Calculations on MgZnS2 in Pna21, orthorhombic (temperature: 900, bands: hse06, carriers: holes, doping: 19) with derived from AMSET without the carriers' screening of phonons (r²SCAN's bands fitted to HSE06's, with spin-orbit coupling), and from the phonons' Boltzmann equation (r²SCAN+rVV10) yield a maximum p-type thermoelectric figure of merit at 900 K (κ_L scaled from 300 K) of 0.181.

With derived from AMSET without the carriers' screening of phonons (r²SCAN's bands fitted to HSE06's, with spin-orbit coupling), and from the phonons' Boltzmann equation (r²SCAN+rVV10), we obtain for Mg3ZnSe4 in P-43m, cubic a maximum p-type thermoelectric figure of merit at 900 K (κ_L scaled from 300 K) of 0.181.

Calculations on TaI4 in C2/m, monoclinic with derived from AMSET without the carriers' screening of phonons (r²SCAN's bands fitted to HSE06's, with spin-orbit coupling), and from the phonons' Boltzmann equation (r²SCAN+rVV10) yield a maximum p-type thermoelectric figure of merit at 900 K (κ_L scaled from 300 K) of 0.924.

Calculations on ZnTe in F-43m, cubic with derived from AMSET without the carriers' screening of phonons (r²SCAN's bands fitted to HSE06's, with spin-orbit coupling), and from the phonons' Boltzmann equation (r²SCAN+rVV10) yield a maximum p-type thermoelectric figure of merit at 900 K (κ_L scaled from 300 K) of 0.311.

With derived from AMSET without the carriers' screening of phonons (r²SCAN's bands fitted to HSE06's, with spin-orbit coupling), and from the phonons' Boltzmann equation (r²SCAN), we obtain for HgIn4P4S in R3m, rhombohedral a maximum p-type thermoelectric figure of merit at 900 K (κ_L scaled from 300 K) of 0.795.

With derived from AMSET without the carriers' screening of phonons (r²SCAN's bands fitted to HSE06's, with spin-orbit coupling), and from the phonons' Boltzmann equation (r²SCAN), we obtain for Sr2Cu2ZrS5 in C2/m, monoclinic a maximum p-type thermoelectric figure of merit at 900 K (κ_L scaled from 300 K) of 0.65.

With derived from AMSET without the carriers' screening of phonons (r²SCAN's bands fitted to HSE06's, with spin-orbit coupling), and from the phonons' Boltzmann equation (r²SCAN), we obtain for ZnBe2Te3 in Cc, monoclinic a maximum p-type thermoelectric figure of merit at 900 K (κ_L scaled from 300 K) of 0.287.

With derived from AMSET without the carriers' screening of phonons (r²SCAN's bands fitted to HSE06's, with spin-orbit coupling), and from the phonons' Boltzmann equation (r²SCAN+rVV10), we obtain for Mg2ZnAs2 in P3m1, trigonal a maximum p-type thermoelectric figure of merit at 900 K (κ_L scaled from 300 K) of 0.76.